Simulation summary

Au/Ir(111) (single adatom, B step, triangular microfacet) by transition-state theory on RPBE with r2SCAN+rVV10's prefactor (remark: the same calculation in r2SCAN+rVV10 missed its lab check on barriers; only a scale, as the barrier is under 3 kT) -> per-path rate constant for adatom hopping on the terrace at 400 °C 1.2e+11 s⁻¹
Ag/Os(0001) (single adatom, B step, triangular microfacet) by transition-state theory on r2SCAN+rVV10 (remark: this method missed its lab check on barriers; only a scale, as the barrier is under 3 kT) -> per-path rate constant for adatom hopping on the terrace at 100 °C 6.7e+10 s⁻¹, per-path rate constant for adatom hopping on the terrace at 250 °C 1.5e+11 s⁻¹, per-path rate constant for adatom hopping on the terrace at 400 °C 2.4e+11 s⁻¹
stepped Mo(110) surface with a single Pd adatom at a close-packed step by transition-state theory on r2SCAN+rVV10 (remark: this method missed its lab check on barriers; the slab's magnetism may be an artefact) -> per-path rate constant for adatom hopping on the terrace at 25 °C 13000 s⁻¹, per-path rate constant for adatom hopping on the terrace at 100 °C 520000 s⁻¹, per-path rate constant for adatom hopping on the terrace at 250 °C 3.6e+07 s⁻¹, per-path rate constant for adatom hopping on the terrace at 400 °C 3.8e+08 s⁻¹
Ag/Hf(0001) (single adatom, B step, triangular microfacet) by transition-state theory on r2SCAN+rVV10 with PBEsol's prefactor (remark: this method missed its lab check on barriers; the slab's magnetism may be an artefact; only a scale, as the barrier is under 3 kT) -> per-path rate constant for adatom hopping on the terrace at 250 °C 7.9e+10 s⁻¹, per-path rate constant for adatom hopping on the terrace at 400 °C 1.5e+11 s⁻¹
Mo/Pd(111) (single adatom, B step, triangular microfacet) by transition-state theory on r2SCAN+rVV10 with PBEsol's prefactor (remark: this method missed its lab check on barriers; the adatom is metastable, as it's lower once it enters or rearranges the surface; functionals disagree on its spin; the slab's magnetism may be an artefact; only a scale, as the barrier is under 3 kT) -> per-path rate constant for adatom hopping on the terrace at 100 °C 2.7e+11 s⁻¹, per-path rate constant for adatom hopping on the terrace at 250 °C 6e+11 s⁻¹, per-path rate constant for adatom hopping on the terrace at 400 °C 9.4e+11 s⁻¹
single Al adatom at a B-type step on Al(111) with Ge in every other edge site by transition-state theory on PBEsol with r2SCAN+rVV10's prefactor (remark: the same calculation in r2SCAN+rVV10 missed its lab check on barriers; the adatom is metastable, as it's lower once it enters or rearranges the surface; the added element's arrangement is assumed; only a scale, as the barrier is under 3 kT) -> per-path rate constant for adatom hopping on the terrace at 25 °C 1e+12 s⁻¹, per-path rate constant for adatom hopping on the terrace at 100 °C 1.4e+12 s⁻¹, per-path rate constant for adatom hopping on the terrace at 250 °C 1.9e+12 s⁻¹, per-path rate constant for adatom hopping on the terrace at 400 °C 2.2e+12 s⁻¹
a single Co adatom at a close-packed step of Ni(100) by transition-state theory on RPBE (remark: the same calculation in r2SCAN+rVV10 missed its lab check on barriers) -> per-path rate constant for adatom hopping on the terrace at 25 °C 0.47 s⁻¹, per-path rate constant for adatom hopping on the terrace at 100 °C 190 s⁻¹, per-path rate constant for adatom hopping on the terrace at 250 °C 180000 s⁻¹, per-path rate constant for adatom hopping on the terrace at 400 °C 8.2e+06 s⁻¹
a single In adatom at an A step (with a square microfacet) of Cu(111) by transition-state theory on RPBE with r2SCAN+rVV10's prefactor (remark: the same calculation in r2SCAN+rVV10 missed its lab check on barriers; only a scale, as the barrier is under 3 kT) -> per-path rate constant for adatom hopping on the terrace at 25 °C 3.7e+11 s⁻¹, per-path rate constant for adatom hopping on the terrace at 100 °C 4.4e+11 s⁻¹, per-path rate constant for adatom hopping on the terrace at 250 °C 5.3e+11 s⁻¹, per-path rate constant for adatom hopping on the terrace at 400 °C 5.9e+11 s⁻¹
single Bi atom adsorbed at an A-type, square-microfaceted step of Zn(0001) by transition-state theory on PBEsol with r2SCAN+rVV10's prefactor (remark: the same calculation in r2SCAN+rVV10 missed its lab check on barriers) -> per-path rate constant for adatom hopping on the terrace at 25 °C 3.2e+10 s⁻¹
stepped W(110) surface with a single Fe adatom at a close-packed step by transition-state theory on r2SCAN+rVV10 (remark: this method missed its lab check on barriers; the slab's magnetism may be an artefact) -> per-path rate constant for adatom hopping on the terrace at 25 °C 3800 s⁻¹, per-path rate constant for adatom hopping on the terrace at 100 °C 210000 s⁻¹, per-path rate constant for adatom hopping on the terrace at 250 °C 1.9e+07 s⁻¹, per-path rate constant for adatom hopping on the terrace at 400 °C 2.4e+08 s⁻¹